Formula	System	Functional	Remark	Result
HNMe2 adsorbed on amorphous Si3N4 with 4.3 NH2 and 4.3 NH per nm²	coverage 0.86 per nm², intact	r2SCAN+rVV10	one small patch, and a learned potential made the glass; the surface is metastable, as it has a lower form	deformation energy of the surface 0.61 eV; distortion energy of the adsorbate, E_dist,ads 0.04 eV; interaction energy (E_int) of the distorted fragments, adsorbate and surface -1.46 eV; non-local van der Waals contribution to the adsorption energy -0.32 eV
B₂H₆ adsorbed on the hydroxylated (-111) surface of monoclinic HfO₂ carrying 2.3 terminal OH, 2.3 bridging OH and 2.3 H₂O per nm²	adsorbed without dissociation, 0.76/nm²	r2SCAN+rVV10	-	deformation energy of the surface 0.03 eV; distortion energy of the adsorbate, E_dist,ads 0.02 eV; interaction energy (E_int) of the distorted fragments, adsorbate and surface -0.53 eV; non-local van der Waals contribution to the adsorption energy -0.23 eV
MoOCl₄ adsorbed on an amorphous SiO₂ surface with 2.1 –OTMS and 2.1 OH per nm²	adsorbed without dissociation, 0.69/nm²	r2SCAN+rVV10	one small patch, and a learned potential made the glass; the surface is metastable, as it has a lower form	deformation energy of the surface 0.04 eV; distortion energy of the adsorbate, E_dist,ads 0.00 eV; interaction energy (E_int) of the distorted fragments, adsorbate and surface -0.64 eV; non-local van der Waals contribution to the adsorption energy -0.41 eV; change in zero-point vibrational energy on adsorption 0.01 eV; largest harmonic wavenumber of the adsorbed species 1055 1/cm
TaCl₅ on hydroxylated anatase TiO₂(001) with 4.7 terminal OH per nm²	adsorbed without dissociation, 0.78/nm²	r2SCAN+rVV10	the real surface's reconstruction is left out	deformation energy of the surface 0.46 eV; distortion energy of the adsorbate, E_dist,ads 0.62 eV; interaction energy (E_int) of the distorted fragments, adsorbate and surface -2.65 eV; non-local van der Waals contribution to the adsorption energy -0.46 eV; change in zero-point vibrational energy on adsorption 0.02 eV; largest harmonic wavenumber of the adsorbed species 392 1/cm
SiMe3(NEt2) adsorbed on diamond(100)-(2×1), with one H on each dimer atom	coverage 0.99 per nm², intact	r2SCAN+rVV10	-	deformation energy of the surface 0.00 eV; distortion energy of the adsorbate, E_dist,ads 0.01 eV; interaction energy (E_int) of the distorted fragments, adsorbate and surface -0.56 eV; non-local van der Waals contribution to the adsorption energy -0.48 eV
iPrOH adsorbed on bare Ti(0001)	adsorbed without dissociation, 0.84/nm²	r2SCAN+rVV10	the slab's magnetism is unchecked; the slab's magnetism is probably much exaggerated; at best metastable, as a reacted form is lower in r2SCAN+rVV10	deformation energy of the surface 0.15 eV; distortion energy of the adsorbate, E_dist,ads 0.09 eV; interaction energy (E_int) of the distorted fragments, adsorbate and surface -1.27 eV; non-local van der Waals contribution to the adsorption energy -0.31 eV
HBr adsorbed on a bare MgO(100) slab	adsorbed without dissociation, 0.71/nm²	r2SCAN+rVV10	at best metastable, as a reacted form is lower in r2SCAN+rVV10	deformation energy of the surface 0.00 eV; distortion energy of the adsorbate, E_dist,ads 0.00 eV; interaction energy (E_int) of the distorted fragments, adsorbate and surface -0.28 eV; non-local van der Waals contribution to the adsorption energy -0.12 eV; change in zero-point vibrational energy on adsorption 0.04 eV; largest harmonic wavenumber of the adsorbed species 2518 1/cm
MeOH adsorbed on W(110), with half a layer of O in threefold hollows (2×1)	coverage 0.88 per nm², intact	r2SCAN+rVV10	-	deformation energy of the surface 0.22 eV; distortion energy of the adsorbate, E_dist,ads 0.04 eV; interaction energy (E_int) of the distorted fragments, adsorbate and surface -1.21 eV; non-local van der Waals contribution to the adsorption energy -0.26 eV; change in zero-point vibrational energy on adsorption 0.07 eV; largest harmonic wavenumber of the adsorbed species 3566 1/cm
TiCl4 adsorbed on GaN(0001), with three F for every four top Ga atoms	coverage 0.95 per nm², intact	r2SCAN+rVV10	partly dissociated, with a bond stretched by over 18%; the slab has an unscreened polarization field; a bond of the surface opens	deformation energy of the surface 2.30 eV; distortion energy of the adsorbate, E_dist,ads 1.96 eV; interaction energy (E_int) of the distorted fragments, adsorbate and surface -6.69 eV; non-local van der Waals contribution to the adsorption energy -0.48 eV; change in zero-point vibrational energy on adsorption 0.03 eV; largest harmonic wavenumber of the adsorbed species 487 1/cm
benzene adsorbed on fluorinated α-Al2O3(0001), with 15.3 bridging F per nm²	adsorbed without dissociation, 0.73/nm²	r2SCAN+rVV10	-	deformation energy of the surface 0.01 eV; distortion energy of the adsorbate, E_dist,ads 0.00 eV; interaction energy (E_int) of the distorted fragments, adsorbate and surface -0.39 eV; non-local van der Waals contribution to the adsorption energy -0.29 eV
SiMe3(NHSiMe3) adsorbed on hydroxylated rutile SnO2(110), with 4.7 terminal OH and 4.7 bridging OH per nm²	adsorbed without dissociation, 0.78/nm²	r2SCAN+rVV10	-	deformation energy of the surface 0.11 eV; distortion energy of the adsorbate, E_dist,ads 0.05 eV; interaction energy (E_int) of the distorted fragments, adsorbate and surface -0.96 eV; non-local van der Waals contribution to the adsorption energy -0.52 eV
ZrCl₄ adsorbed on a bare AlN(10-10) slab	adsorbed without dissociation, 1.08/nm²	r2SCAN+rVV10	-	deformation energy of the surface 2.53 eV; distortion energy of the adsorbate, E_dist,ads 4.69 eV; interaction energy (E_int) of the distorted fragments, adsorbate and surface -12.59 eV; non-local van der Waals contribution to the adsorption energy -0.64 eV; change in zero-point vibrational energy on adsorption 0.04 eV; largest harmonic wavenumber of the adsorbed species 448 1/cm
H₂O/Ni(111), clean surface	adsorbed without dissociation, 1.20/nm²	r2SCAN+rVV10	-	deformation energy of the surface 0.06 eV; distortion energy of the adsorbate, E_dist,ads 0.01 eV; interaction energy (E_int) of the distorted fragments, adsorbate and surface -0.66 eV; non-local van der Waals contribution to the adsorption energy -0.14 eV; change in zero-point vibrational energy on adsorption 0.07 eV; largest harmonic wavenumber of the adsorbed species 3767 1/cm
atomic F adsorbed on InP(100)-(2×2), ending in P dimers with one H each	adsorbate surface density 0.72 × 10¹⁸ m⁻²	r2SCAN+rVV10	a bond of the surface opens	deformation energy of the surface 1.86 eV; interaction energy (E_int) of the distorted fragments, adsorbate and surface -5.27 eV; non-local van der Waals contribution to the adsorption energy -0.04 eV; change in zero-point vibrational energy on adsorption 0.04 eV; largest harmonic wavenumber of the adsorbed species 334 1/cm
CO₂ adsorbed on a bare RuAl(110) slab	adsorbed without dissociation, 1.00/nm²	r2SCAN+rVV10	-	deformation energy of the surface 0.22 eV; distortion energy of the adsorbate, E_dist,ads 1.78 eV; interaction energy (E_int) of the distorted fragments, adsorbate and surface -2.80 eV; non-local van der Waals contribution to the adsorption energy -0.21 eV; change in zero-point vibrational energy on adsorption -0.01 eV; largest harmonic wavenumber of the adsorbed species 1710 1/cm
AlMe2Cl adsorbed on hydroxylated monoclinic ZrO2(-111), with 4.5 bridging OH per nm²	adsorbed without dissociation, 0.75/nm²	r2SCAN+rVV10	partly dissociated, with a bond stretched by over 18%; a bond of the surface opens	deformation energy of the surface 1.21 eV; distortion energy of the adsorbate, E_dist,ads 2.15 eV; interaction energy (E_int) of the distorted fragments, adsorbate and surface -6.20 eV; non-local van der Waals contribution to the adsorption energy -0.47 eV